Calculated properties

With r2SCAN+rVV10, we obtain for a vacuum-separated ZrO2 (100) slab containing 3 cation layers and constructed from the monoclinic structure (space group P21/c) (bare surfaces) (remark: not checked against measurements) a surface stress along the cell's 5.23 Å edge (positive if tensile) of 1.90 N/m, a surface stress perpendicular to the cell's 5.23 Å edge (positive if tensile) of -1.38 N/m and a magnitude of the shear surface stress along the cell's 5.23 Å edge of 0.00 N/m.